Calculated properties

Q: What does r²SCAN give for La6Ni4RuAl3Sn [#187]?
A: The principal EFG component Vzz at the Ru site is 8.79 ×10²¹ V/m², the EFG asymmetry parameter η at the Ru site is 0.00, the Ru quadrupolar coupling magnitude is 97.8 MHz, the highest nuclear quadrupole resonance frequency of ruthenium is 29.3 MHz, the principal EFG component Vzz at the Al site is -1.10 ×10²¹ V/m² and the EFG asymmetry parameter η at the Al site is 0.29.

Q: What does r²SCAN give for Ti4IrIn [#12]?
A: The principal EFG component Vzz at the In site is -9.47 ×10²¹ V/m², the EFG asymmetry parameter η at the In site is 0.54, the In quadrupolar coupling magnitude is 177 MHz and the highest nuclear quadrupole resonance frequency of indium is 28.7 MHz.

Task: estimate the r2SCAN+rVV10 result for C11H20N2O [P21].
Answer: principal EFG component Vzz at the O site -14.5 ×10²¹ V/m², EFG asymmetry parameter η at the O site 0.33, O quadrupolar coupling magnitude 9.00 MHz and highest nuclear quadrupole resonance frequency of oxygen 2.64 MHz

Task: estimate the r2SCAN+rVV10 result for BaV2F12 [#5].
Answer: principal EFG component Vzz at the Ba site 3.39 ×10²¹ V/m², EFG asymmetry parameter η at the Ba site 0.16, Ba quadrupolar coupling magnitude 19.4 MHz, highest nuclear quadrupole resonance frequency of barium 9.72 MHz, principal EFG component Vzz at the V site 0.74 ×10²¹ V/m² and EFG asymmetry parameter η at the V site 0.85

Q: What does r²SCAN give for SrGd2F8 [C2/m]?
A: The principal EFG component Vzz at the Sr site is 4.57 ×10²¹ V/m², the EFG asymmetry parameter η at the Sr site is 0.30, the Sr quadrupolar coupling magnitude is 33.7 MHz, the highest nuclear quadrupole resonance frequency of strontium is 5.58 MHz, the principal EFG component Vzz at the Gd site is 11.2 ×10²¹ V/m² and the EFG asymmetry parameter η at the Gd site is 0.12.

Task: estimate the r2SCAN+rVV10 result for Li2AgAsSe4 [#82].
Answer: principal EFG component Vzz at the Se site 50.7 ×10²¹ V/m² and EFG asymmetry parameter η at the Se site 0.19

Q: What does r2SCAN+rVV10 give for C18H22Br4Hg2S2 [#2]?
A: The principal EFG component Vzz at the S site is -16.4 ×10²¹ V/m², the EFG asymmetry parameter η at the S site is 0.78, the S quadrupolar coupling magnitude is 27.6 MHz and the highest nuclear quadrupole resonance frequency of sulfur is 15.1 MHz.

Q: What does r²SCAN give for Zr6Bi2Sb [#189]?
A: The principal EFG component Vzz at the Bi site is 9.62 ×10²¹ V/m², the EFG asymmetry parameter η at the Bi site is 0.00, the Bi quadrupolar coupling magnitude is 98.2 MHz, the highest nuclear quadrupole resonance frequency of bismuth is 16.4 MHz, the principal EFG component Vzz at the Sb site is -9.14 ×10²¹ V/m² and the EFG asymmetry parameter η at the Sb site is 0.00.

Task: estimate the r²SCAN result for Hf3Rh2IrGa3 [#189].
Answer: principal EFG component Vzz at the Ga site 6.19 ×10²¹ V/m², EFG asymmetry parameter η at the Ga site 0.08, Ga quadrupolar coupling magnitude 25.6 MHz and highest nuclear quadrupole resonance frequency of gallium 12.8 MHz

Task: estimate the r²SCAN result for LiMnAlH6 [#14].
Answer: principal EFG component Vzz at the Li site -0.054 ×10²¹ V/m², EFG asymmetry parameter η at the Li site 0.70, Li quadrupolar coupling magnitude 0.052 MHz, highest nuclear quadrupole resonance frequency of lithium 0.028 MHz, principal EFG component Vzz at the Mn site -8.40 ×10²¹ V/m² and EFG asymmetry parameter η at the Mn site 0.61

Task: estimate the r²SCAN result for Rh2ZrGe [#63].
Answer: principal EFG component Vzz at the Rh site 7.56 ×10²¹ V/m², EFG asymmetry parameter η at the Rh site 0.26, principal EFG component Vzz at the Zr site 4.37 ×10²¹ V/m², EFG asymmetry parameter η at the Zr site 0.32, Zr quadrupolar coupling magnitude 18.6 MHz and highest nuclear quadrupole resonance frequency of zirconium 5.48 MHz

Task: estimate the r2SCAN+rVV10 result for AgPb2PaS5 [#36].
Answer: principal EFG component Vzz at the Ag site -9.46 ×10²¹ V/m², EFG asymmetry parameter η at the Ag site 0.78, principal EFG component Vzz at the Pa site 24.8 ×10²¹ V/m² and EFG asymmetry parameter η at the Pa site 0.38

Q: What does r²SCAN give for Ta2Ru5SiB2 [#127]?
A: The principal EFG component Vzz at the B site is -0.15 ×10²¹ V/m², the EFG asymmetry parameter η at the B site is 0.51, the B quadrupolar coupling magnitude is 0.150 MHz and the highest nuclear quadrupole resonance frequency of boron is 0.078 MHz.

Q: What does r²SCAN give for Ti3Rh4Cu [#166]?
A: The principal EFG component Vzz at the Cu site is -0.28 ×10²¹ V/m², the EFG asymmetry parameter η at the Cu site is 0.00, the Cu quadrupolar coupling magnitude is 1.51 MHz and the highest nuclear quadrupole resonance frequency of copper is 0.755 MHz.

Q: What does r2SCAN+U give for Ca2Fe2O5 [Pbam]?
A: The principal EFG component Vzz at the Ca site is 3.21 ×10²¹ V/m², the EFG asymmetry parameter η at the Ca site is 0.32, the Ca quadrupolar coupling magnitude is 3.17 MHz, the highest nuclear quadrupole resonance frequency of calcium is 0.672 MHz, the principal EFG component Vzz at the Fe site is 5.02 ×10²¹ V/m² and the EFG asymmetry parameter η at the Fe site is 0.58.

Task: estimate the r²SCAN result for CuZnS2 [#115].
Answer: principal EFG component Vzz at the Cu site 1.84 ×10²¹ V/m², EFG asymmetry parameter η at the Cu site 0.00, Cu quadrupolar coupling magnitude 9.77 MHz, highest nuclear quadrupole resonance frequency of copper 4.88 MHz, principal EFG component Vzz at the Zn site -0.85 ×10²¹ V/m² and EFG asymmetry parameter η at the Zn site 0.00

Q: What does r²SCAN give for PtCuZn2 [#139]?
A: The principal EFG component Vzz at the Cu site is 3.63 ×10²¹ V/m², the EFG asymmetry parameter η at the Cu site is 0.00, the Cu quadrupolar coupling magnitude is 19.3 MHz, the highest nuclear quadrupole resonance frequency of copper is 9.66 MHz, the principal EFG component Vzz at the Zn site is -2.46 ×10²¹ V/m² and the EFG asymmetry parameter η at the Zn site is 0.00.

Task: estimate the r2SCAN+U result for Li2AgNpCl8 [#2].
Answer: principal EFG component Vzz at the Li site 0.028 ×10²¹ V/m², EFG asymmetry parameter η at the Li site 0.32, Li quadrupolar coupling magnitude 0.027 MHz, highest nuclear quadrupole resonance frequency of lithium 0.014 MHz, principal EFG component Vzz at the Ag site 3.92 ×10²¹ V/m² and EFG asymmetry parameter η at the Ag site 0.86

Task: estimate the r2SCAN+rVV10 result for YPSe2S2 [#2].
Answer: principal EFG component Vzz at the Y site -3.27 ×10²¹ V/m², EFG asymmetry parameter η at the Y site 0.56, principal EFG component Vzz at the P site -1.88 ×10²¹ V/m² and EFG asymmetry parameter η at the P site 0.40

Q: What does r2SCAN+rVV10 give for Ca2Sb [#129]?
A: The principal EFG component Vzz at the Sb site is 1.49 ×10²¹ V/m², the EFG asymmetry parameter η at the Sb site is 0.00, the Sb quadrupolar coupling magnitude is 19.6 MHz and the highest nuclear quadrupole resonance frequency of antimony is 5.87 MHz.

Q: What does r2SCAN+rVV10 give for RbAg3TiSe4 [#215]?
A: The principal EFG component Vzz at the Rb site is 0.00 ×10²¹ V/m², the principal EFG component Vzz at the Ag site is -4.20 ×10²¹ V/m², the EFG asymmetry parameter η at the Ag site is 0.00, the principal EFG component Vzz at the Ti site is 0.00 ×10²¹ V/m², the principal EFG component Vzz at the Se site is -9.23 ×10²¹ V/m² and the EFG asymmetry parameter η at the Se site is 0.00.

Task: estimate the r2SCAN+rVV10 result for Rb6AlAs3 [#11].
Answer: principal EFG component Vzz at the Al site 4.77 ×10²¹ V/m², EFG asymmetry parameter η at the Al site 0.18, Al quadrupolar coupling magnitude 16.9 MHz and highest nuclear quadrupole resonance frequency of aluminum 5.04 MHz

Q: What does r²SCAN give for Ba2MgPt4In3 [#115]?
A: The principal EFG component Vzz at the Ba site is 1.64 ×10²¹ V/m², the EFG asymmetry parameter η at the Ba site is 0.58, the Ba quadrupolar coupling magnitude is 9.33 MHz, the highest nuclear quadrupole resonance frequency of barium is 4.92 MHz, the principal EFG component Vzz at the Mg site is 1.18 ×10²¹ V/m² and the EFG asymmetry parameter η at the Mg site is 0.00.

Q: What does r²SCAN give for Ca3Pd3Zn2 [#63]?
A: The principal EFG component Vzz at the Zn site is 2.36 ×10²¹ V/m², the EFG asymmetry parameter η at the Zn site is 0.04, the Zn quadrupolar coupling magnitude is 6.97 MHz and the highest nuclear quadrupole resonance frequency of zinc is 2.09 MHz.

Task: estimate the r²SCAN result for La3Au9Sn2 [Immm].
Answer: principal EFG component Vzz at the Sn site 11.3 ×10²¹ V/m² and EFG asymmetry parameter η at the Sn site 0.33

Q: What does r²SCAN give for CaMgGe2S6 [C2/c]?
A: The principal EFG component Vzz at the Ca site is 1.73 ×10²¹ V/m², the EFG asymmetry parameter η at the Ca site is 0.26, the Ca quadrupolar coupling magnitude is 1.71 MHz, the highest nuclear quadrupole resonance frequency of calcium is 0.364 MHz, the principal EFG component Vzz at the Mg site is -2.39 ×10²¹ V/m² and the EFG asymmetry parameter η at the Mg site is 0.05.

Task: estimate the r²SCAN result for Zr2Fe2In [#65].
Answer: principal EFG component Vzz at the Zr site -2.80 ×10²¹ V/m², EFG asymmetry parameter η at the Zr site 0.41, Zr quadrupolar coupling magnitude 11.9 MHz, highest nuclear quadrupole resonance frequency of zirconium 3.46 MHz, principal EFG component Vzz at the Fe site 6.31 ×10²¹ V/m² and EFG asymmetry parameter η at the Fe site 0.53

Task: estimate the r2SCAN+rVV10 result for Na3RuCl7 [#8].
Answer: principal EFG component Vzz at the Ru site 19.9 ×10²¹ V/m², EFG asymmetry parameter η at the Ru site 0.23, Ru quadrupolar coupling magnitude 222 MHz and highest nuclear quadrupole resonance frequency of ruthenium 65.9 MHz

Q: What does r2SCAN+rVV10 give for KInCl2 [#123]?
A: The principal EFG component Vzz at the K site is 0.00 ×10²¹ V/m², the principal EFG component Vzz at the In site is -0.37 ×10²¹ V/m², the EFG asymmetry parameter η at the In site is 0.00, the In quadrupolar coupling magnitude is 6.88 MHz and the highest nuclear quadrupole resonance frequency of indium is 1.15 MHz.

Task: estimate the r²SCAN result for double perovskite Sr2YReO6.
Answer: principal EFG component Vzz at the Re site -20.0 ×10²¹ V/m², EFG asymmetry parameter η at the Re site 0.05, Re quadrupolar coupling magnitude 936 MHz and highest nuclear quadrupole resonance frequency of rhenium 281 MHz

Task: estimate the r2SCAN+rVV10 result for Na3Ce3InS8 [#166].
Answer: principal EFG component Vzz at the Na site -0.18 ×10²¹ V/m², EFG asymmetry parameter η at the Na site 0.98, Na quadrupolar coupling magnitude 0.464 MHz, highest nuclear quadrupole resonance frequency of sodium 0.267 MHz, principal EFG component Vzz at the In site 0.13 ×10²¹ V/m² and EFG asymmetry parameter η at the In site 0.27

Q: What does r²SCAN give for SrLa3Cu4O10 [#6]?
A: The principal EFG component Vzz at the Sr site is 3.41 ×10²¹ V/m², the EFG asymmetry parameter η at the Sr site is 0.67, the Sr quadrupolar coupling magnitude is 25.1 MHz and the highest nuclear quadrupole resonance frequency of strontium is 4.03 MHz.